diamond cubic Si in Fd-3m, Au on Si's site next to B on Si's site, charge +1, spin 1/2, about C3v symmetry / HSE06 hybrid DFT (remark: sensitive to the k-mesh) / total net spin on gold atoms 0.13 electrons / total net spin on boron atoms 0.29 electrons / total net spin on silicon atoms 0.57 electrons
monoclinic HfO₂ in P2₁/c, interstitial gold (Auᵢ), +2 charge state, S = 1/2, near-Ci symmetry / PBEsol on HSE06 geometries (remark: this charge is never the stable one) / total net spin on gold atoms 0.42 electrons / total net spin on hafnium atoms 0.00 electrons / total net spin on oxygen atoms 0.59 electrons